When tetragonal Nb4FeGe3 in I4/mcm is calculated with r²SCAN, the 4p-projected electron count per Ge site in the occupied bands is 2.9 and the centre of gravity of the occupied Ge 4p states with respect to the Fermi energy is -3.88 eV.
When orthorhombic C7H10ClN in Pca2_1 is calculated with r2SCAN+rVV10, the 3p-projected electron count per Cl site in the occupied bands is 5.7 and the occupied Cl 3p band centre relative to the VBM is -1.00 eV.
We ran r²SCAN on orthorhombic La6Au5Zn in Immm and found that its 3d-projected electron count per Zn site in the occupied bands is 9.9 and its centre of gravity of the occupied Zn 3d states with respect to the Fermi energy is -7.22 eV.
We ran r2SCAN+rVV10 on Sr8SbP4 in C2/m and found that its 5s-projected electron count per Sb site in the occupied bands is 1.8, its centre of gravity of the occupied Sb 5s states with respect to the Fermi energy is -8.54 eV, its 5p-projected electron count per Sb site in the occupied bands is 4.9, its centre of gravity of the occupied Sb 5p states with respect to the Fermi energy is -1.61 eV, its 3p-projected electron count per P site in the occupied bands is 5.0 and its centre of gravity of the occupied P 3p states with respect to the Fermi energy is -1.77 eV.
When monoclinic YSbSe3 in P2_1/m is calculated with r2SCAN+rVV10, the 4d-projected electron count per Y site in the occupied bands is 1.8, the 5s-projected electron count per Sb site in the occupied bands is 1.9, the occupied Sb 5s band centre relative to the VBM is -8.39 eV, the 5p-projected electron count per Sb site in the occupied bands is 2.4, the 4p-projected electron count per Se site in the occupied bands is 4.6 and the occupied Se 4p band centre relative to the VBM is -2.53 eV.
We ran r²SCAN on monoclinic La2In2Sn in C2/m and found that its 5d-projected electron count per La site in the occupied bands is 2.1, its centre of gravity of the occupied La 5d states with respect to the Fermi energy is -1.79 eV, its 4f-projected electron count per La site in the occupied bands is 0.1, its centre of gravity of the occupied La 4f states with respect to the Fermi energy is -1.28 eV, its 5s-projected electron count per In site in the occupied bands is 1.1 and its centre of gravity of the occupied In 5s states with respect to the Fermi energy is -5.59 eV.
When In2VO5 in Cmcm is calculated with r2SCAN+U, the 2p-projected electron count per O site in the occupied bands is 4.9 and the occupied O 2p band centre relative to the VBM is -3.36 eV.
When orthorhombic SrAg2ZnSn in Imm2 is calculated with r²SCAN, the 4d-projected electron count per Ag site in the occupied bands is 9.9, the centre of gravity of the occupied Ag 4d states with respect to the Fermi energy is -5.05 eV, the 3d-projected electron count per Zn site in the occupied bands is 10, the centre of gravity of the occupied Zn 3d states with respect to the Fermi energy is -7.49 eV, the 5s-projected electron count per Sn site in the occupied bands is 1.7 and the centre of gravity of the occupied Sn 5s states with respect to the Fermi energy is -7.35 eV.
When monoclinic Ba2UNpS6 in P2_1/c is calculated with r2SCAN+rVV10, the 5f-projected electron count per Np site in the occupied bands is 4.2, the occupied Np 5f band centre relative to the VBM is -0.53 eV, the 3p-projected electron count per S site in the occupied bands is 4.7 and the occupied S 3p band centre relative to the VBM is -2.83 eV.
We ran r²SCAN on orthorhombic Pb2CuPuS5 in Cmc2_1 and found that its 6s-projected electron count per Pb site in the occupied bands is 1.9, its centre of gravity of the occupied Pb 6s states with respect to the Fermi energy is -7.02 eV, its 6p-projected electron count per Pb site in the occupied bands is 1.4, its 3d-projected electron count per Cu site in the occupied bands is 9.5, its centre of gravity of the occupied Cu 3d states with respect to the Fermi energy is -2.42 eV and its 6d-projected electron count per Pu site in the occupied bands is 2.5.
We ran r²SCAN on hexagonal Zr6SnBi2 in P-62m and found that its 6s-projected electron count per Bi site in the occupied bands is 1.6, its centre of gravity of the occupied Bi 6s states with respect to the Fermi energy is -12.04 eV, its 6p-projected electron count per Bi site in the occupied bands is 3.6 and its centre of gravity of the occupied Bi 6p states with respect to the Fermi energy is -3.78 eV.
When triclinic C24H38Si2 in P-1 is calculated with r2SCAN+rVV10, the 3p-projected electron count per Si site in the occupied bands is 1.9, the occupied Si 3p band centre relative to the VBM is -5.30 eV, the 2p-projected electron count per C site in the occupied bands is 3.3, the occupied C 2p band centre relative to the VBM is -5.30 eV, the 1s-projected electron count per H site in the occupied bands is 0.6 and the occupied H 1s band centre relative to the VBM is -5.45 eV.
When tetragonal GdAcV2O8 in I-4m2 is calculated with r²SCAN, the 5f-projected electron count per Ac site in the occupied bands is 0.4, the occupied Ac 5f band centre relative to the VBM is -1.73 eV, the 3d-projected electron count per V site in the occupied bands is 2.9, the occupied V 3d band centre relative to the VBM is -2.88 eV, the 2p-projected electron count per O site in the occupied bands is 4.8 and the occupied O 2p band centre relative to the VBM is -1.84 eV.
When monoclinic TlTi5Se8 in C2/m is calculated with r²SCAN, the 6s-projected electron count per Tl site in the occupied bands is 1.9, the centre of gravity of the occupied Tl 6s states with respect to the Fermi energy is -5.93 eV, the 6p-projected electron count per Tl site in the occupied bands is 0.9, the 3d-projected electron count per Ti site in the occupied bands is 2.8, the centre of gravity of the occupied Ti 3d states with respect to the Fermi energy is -2.66 eV and the 4p-projected electron count per Se site in the occupied bands is 4.6.
We ran r2SCAN+rVV10 on orthorhombic Tl3AlBr6 in Cmc2_1 and found that its 6s-projected electron count per Tl site in the occupied bands is 1.9, its occupied Tl 6s band centre relative to the VBM is -3.29 eV, its 6p-projected electron count per Tl site in the occupied bands is 0.8, its 3p-projected electron count per Al site in the occupied bands is 1.5, its 4p-projected electron count per Br site in the occupied bands is 5.4 and its occupied Br 4p band centre relative to the VBM is -1.89 eV.
When monoclinic C6H12ClCuNO5 in Cc is calculated with r2SCAN+rVV10, the 2p-projected electron count per N site in the occupied bands is 3.7, the occupied N 2p band centre relative to the VBM is -5.66 eV, the 1s-projected electron count per H site in the occupied bands is 0.6, the occupied H 1s band centre relative to the VBM is -5.71 eV, the 3d-projected electron count per Cu site in the occupied bands is 9.3 and the occupied Cu 3d band centre relative to the VBM is -1.97 eV.
When Sr5Sn3 in I4/mcm is calculated with r²SCAN, the 5s-projected electron count per Sn site in the occupied bands is 1.7, the centre of gravity of the occupied Sn 5s states with respect to the Fermi energy is -6.50 eV, the 5p-projected electron count per Sn site in the occupied bands is 4.2 and the centre of gravity of the occupied Sn 5p states with respect to the Fermi energy is -1.08 eV.
We ran r²SCAN on KNaTeO3·3H2O in P31c and found that its 3p-projected electron count per K site in the occupied bands is 6.0, its occupied K 3p band centre relative to the VBM is -11.75 eV, its 1s-projected electron count per H site in the occupied bands is 0.4, its occupied H 1s band centre relative to the VBM is -6.79 eV, its 5s-projected electron count per Te site in the occupied bands is 1.3 and its occupied Te 5s band centre relative to the VBM is -7.74 eV.
When Mg4B6O13 in I-43m is calculated with r²SCAN, the 2p-projected electron count per B site in the occupied bands is 1.1, the occupied B 2p band centre relative to the VBM is -5.38 eV, the 2p-projected electron count per O site in the occupied bands is 5.1 and the occupied O 2p band centre relative to the VBM is -2.74 eV.
When trigonal Ba2(OH)2ICl in P3m1 is calculated with r²SCAN, the 5p-projected electron count per I site in the occupied bands is 5.7, the occupied I 5p band centre relative to the VBM is -0.92 eV, the 3p-projected electron count per Cl site in the occupied bands is 5.8 and the occupied Cl 3p band centre relative to the VBM is -2.33 eV.
We ran r²SCAN on trigonal CdPdTeO6 in P-31c and found that its 4d-projected electron count per Cd site in the occupied bands is 9.9, its occupied Cd 4d band centre relative to the VBM is -6.25 eV, its 4d-projected electron count per Pd site in the occupied bands is 7.8, its occupied Pd 4d band centre relative to the VBM is -3.59 eV, its 5s-projected electron count per Te site in the occupied bands is 0.7 and its occupied Te 5s band centre relative to the VBM is -9.59 eV.
When C6H12N2O8 in P21/c is calculated with r2SCAN+rVV10, the 2p-projected electron count per N site in the occupied bands is 3.9 and the occupied N 2p band centre relative to the VBM is -6.94 eV.
When monoclinic Cu2InSeS2 in Cc is calculated with r²SCAN, the 3d-projected electron count per Cu site in the occupied bands is 9.6, the centre of gravity of the occupied Cu 3d states with respect to the Fermi energy is -2.20 eV, the 5s-projected electron count per In site in the occupied bands is 1.0, the centre of gravity of the occupied In 5s states with respect to the Fermi energy is -6.68 eV, the 5p-projected electron count per In site in the occupied bands is 1.5 and the 4p-projected electron count per Se site in the occupied bands is 4.7.
When monoclinic AgOs2O2Br6 in Cm is calculated with r2SCAN+rVV10, the 4p-projected electron count per Br site in the occupied bands is 5.2 and the centre of gravity of the occupied Br 4p states with respect to the Fermi energy is -2.91 eV.